DFT results

compound  case  method  remark  ¹³⁹La isotropic hyperfine coupling constant [MHz]  anisotropic HF constant b of ¹³⁹La (defined by A∥ = a + 2b) [MHz]
A-type lanthanum oxide  iron dopant on a lanthanum site, charge +2, spin 7/2, about Cs symmetry, nucleus: La with 7 O at 2.34 to 2.72 Å, 3.41 Å from the atom with the most spin, mean of 2 alike  r²SCAN on HSE06 geometries  hardly checked against measurements for such a metal; the isotropic part lacks core polarization  4.67  0.64